DFT results

crystal & symmetry & functional & average volume per atom [Å3/atom] \\
\hline
Mg5S2Se2Te & R3m & PBEsol & 26 \\